4H-SiC, substitutional Nb impurity at the Si site (Nb_Si), orientation-averaged, quasicubic silicon position in the 4H lattice, net charge -1, 2 unpaired e⁻, free-carrier scattering not included; HSE06 (partly with r2SCAN force constants) + T-matrix and Boltzmann transport (remark: the same calculation in r2SCAN missed its lab check on dopants that give free carriers; the defect's scattering is probably a little low; leaves out scattering by the defect's spin or reorientation; rough, as its electronic state depends on the k-points); phonon thermal conductivity at 300 K and a defect density of 1 × 10¹⁷ cm⁻³ 466 W m⁻¹ K⁻¹; phonon thermal conductivity at 300 K and a defect density of 1 × 10¹⁸ cm⁻³ 432 W m⁻¹ K⁻¹; k_L (300 K, defect conc. 1e19 cm⁻³) 327 W m⁻¹ K⁻¹; 300 K lattice thermal conductivity at a defect density of 1E20 cm-3 170 W m⁻¹ K⁻¹
bixbyite In2O3, substitutional Y impurity at the In site (Y_In), In site with C2 symmetry, charge state +2, free-carrier scattering neglected; PBEsol (partly with r2SCAN force constants) + T-matrix and Boltzmann transport (remark: the same calculation in r2SCAN missed its lab check on dopants that give free carriers; the defect's scattering is probably a little low); phonon thermal conductivity at 300 K and a defect density of 1 × 10¹⁷ cm⁻³ 12.8 W m⁻¹ K⁻¹; phonon thermal conductivity at 300 K and a defect density of 1 × 10¹⁸ cm⁻³ 12.8 W m⁻¹ K⁻¹; k_L (300 K, defect conc. 1e19 cm⁻³) 12.5 W m⁻¹ K⁻¹; 300 K lattice thermal conductivity at a defect density of 1E20 cm-3 10.7 W m⁻¹ K⁻¹; phonon heat conductivity for 1 × 10²¹ defects per cubic centimeter at 300 K 6.19 W m⁻¹ K⁻¹